Li4Sn2Se3STe2 (space group P1) by GGA-PBEsol (remark: doubtful) -> ⟨d_NN⟩ (Li site, 4-fold coordination) 2.578 angstrom
Li2Al2SeS3 (space group C2) by HSE -> ⟨d_NN⟩ (Li site, 4-fold coordination) 2.470 angstrom
Li2HgSnTeSe3 (space group Cm) by r²SCAN -> ⟨d_NN⟩ (Li site, 4-fold coordination) 2.590 angstrom
Li2Al2SSe3 (space group C2) by r²SCAN -> ⟨d_NN⟩ (Li site, 4-fold coordination) 2.530 angstrom
Li2Ge4Sb5As (space group Cm) by r²SCAN -> ⟨d_NN⟩ (Li site, 4-fold coordination) 2.651 angstrom
Li2ZnSiS2Te2 (space group C2) by HSE -> ⟨d_NN⟩ (Li site, 4-fold coordination) 2.573 angstrom